When orthorhombic AuSb(100) (Pnma, No. 62) (12.3 Å film) is calculated with hybrid DFT (HSE06), the density of states within about 0.4 eV of the Fermi energy is 0.377 states/eV per atom.

We ran DFT-PBEsol on the neutral V_N defect (site 2 of 2) in monoclinic Sc3Hf2ZrN6 (C2/m, No. 12) (36-atom cell) and found that its density of states within about 0.4 eV of the Fermi energy is 0.229 states/eV per atom.

We ran DFT-PBEsol on the neutral Mo_Nb defect (next to 4 Mo and 4 Nb) in cubic Nb2VMo (F-43m, No. 216) (32-atom cell) and found that its density of states within about 0.4 eV of the Fermi energy is 1.156 states/eV per atom.

We ran AM05 on K2NiF4-type Sr2CrO4 and found that its density of states within about 0.4 eV of the Fermi energy is 0.355 states/eV per atom, its near-EF spin polarization is 89.19 % and its largest atomic spin magnetic moment is 1.778 μB.